Computed values

## amorphous InGaZnO₄ with a low mass density of 4.75 g cm⁻³, O atom (neighbours Zn at 1.87 Å (which has 3 O), In at 2.09 Å (5 O), In at 2.10 Å (5 O)), defect-free, melt-quenched sample 4, broadened by 1 eV, energy scale aligned to the experimental peak of ZnO
r2SCAN with a full core hole results
remark: such values missed their lab check; a learned potential made the glass
onset of the O K-edge absorption (where the cross-section reaches 0.25 Mb): 531.15 eV
centroid of the O K-edge absorption (over 528 to 548 eV): 538.41 eV
peak energy of the O K-edge absorption (1st of 4 peaks): 532.2 eV
peak energy of the O K-edge absorption (2nd of 4 peaks): 534.5 eV
peak energy of the O K-edge absorption (3rd of 4 peaks): 539.4 eV
peak energy of the O K-edge absorption (4th of 4 peaks): 541.2 eV